Calculated properties

cadmium orthostannate (space group Fd-3m), neutral Sn-site vacancy, periodic cell with 28 atoms
functional: DFT-r2SCAN
total magnetic moment per cell: 4.002 Bohr magnetons
maximum spin magnetic moment on a single atom: 0.710 Bohr magnetons

Ga2TeSe (space group P-6m2), Sb substituting for Te, 1 in 8
functional: PBE+D3
remark: doubtful
total magnetic moment per cell: 0.000 Bohr magnetons
maximum spin magnetic moment on a single atom: 0.000 Bohr magnetons

sodium iodide (space group Fm-3m), Te substitutional on I, 1/16 substitution
functional: DFT-r2SCAN
total magnetic moment per cell: 1 Bohr magnetons
maximum spin magnetic moment on a single atom: 0.409 Bohr magnetons

SnSiO4 (space group C2221), neutral Si vacancy, 24-atom cell
functional: DFT-PBEsol
total magnetic moment per cell: 4 Bohr magnetons
maximum spin magnetic moment on a single atom: 1.065 Bohr magnetons

In2GaAlO6 (space group P-6m2), Zn substitutional on Ga, 1/4 substitution
functional: DFT-PBE
total magnetic moment per cell: 0.945 Bohr magnetons
maximum spin magnetic moment on a single atom: 0.150 Bohr magnetons

Al2NP (space group R3m), neutral P on the Al site (4-fold site), periodic cell with 28 atoms
functional: DFT-r2SCAN
remark: doubtful
total magnetic moment per cell: 0.145 Bohr magnetons
maximum spin magnetic moment on a single atom: 0.004 Bohr magnetons

MgCdZnO3 (space group P3m1), Li substituting for Zn, 1 in 4
functional: PBE+U
total magnetic moment per cell: 1 Bohr magnetons
maximum spin magnetic moment on a single atom: 0.110 Bohr magnetons

W3MoS5Se3 (space group P3m1), Sb substitutional on Se (site 1 of 3), 1/9 substitution
functional: DFT (LDA)
remark: doubtful
total magnetic moment per cell: 0.001 Bohr magnetons
maximum spin magnetic moment on a single atom: 0.000 Bohr magnetons

Ti3NbCN3 (space group R3m), Mn substitutional on Ti (site 1 of 3), 1/12 substitution
functional: HSEsol
total magnetic moment per cell: 3.771 Bohr magnetons
maximum spin magnetic moment on a single atom: 3.833 Bohr magnetons

BiSb3Se2Te4, neutral Sb on the Se site (next to 1 Bi and 5 Sb) in a sheet, periodic cell with 20 atoms
functional: DFT-PBE
remark: doubtful
total magnetic moment per cell: 0.332 Bohr magnetons
maximum spin magnetic moment on a single atom: 0.037 Bohr magnetons

Sc2InAl2N5 (space group R-3m), Zr substitutional on Sc, 25% Zr-doped
functional: DFT-PBEsol
remark: doubtful
total magnetic moment per cell: 0.225 Bohr magnetons
maximum spin magnetic moment on a single atom: 0.068 Bohr magnetons

Cu2O (space group Pn-3m), neutral H interstitial, 24-atom cell
functional: DFT-PBE
remark: doubtful
total magnetic moment per cell: 0.969 Bohr magnetons

InGaN2 (space group P3m1), C substitutional on N (next to 1 Ga and 3 In), 1/18 substitution
functional: DFT-PBE
remark: doubtful: the moment doesn't fit the electron count, so bands are partly filled on this k-mesh
total magnetic moment per cell: 0.819 Bohr magnetons
maximum spin magnetic moment on a single atom: 0.213 Bohr magnetons

CdZnO2 (space group P3m1), N substitutional on O (site 2 of 8), 12.5% N-doped
functional: DFT (LDA)
remark: doubtful
total magnetic moment per cell: 0.220 Bohr magnetons
maximum spin magnetic moment on a single atom: 0.038 Bohr magnetons

w-boron arsenide, neutral As-site vacancy, periodic cell with 36 atoms
functional: DFT (LDA)
remark: doubtful
total magnetic moment per cell: 0.028 Bohr magnetons
maximum spin magnetic moment on a single atom: 0.004 Bohr magnetons

CoPt3O6 (space group Cmmm), neutral Pt-site vacancy (4-fold site), periodic cell with 30 atoms
functional: DFT-PBEsol
remark: not the ground state; doubtful: the moment doesn't fit the electron count, so bands are partly filled on this k-mesh
total magnetic moment per cell: 10.25 Bohr magnetons
maximum spin magnetic moment on a single atom: 2.663 Bohr magnetons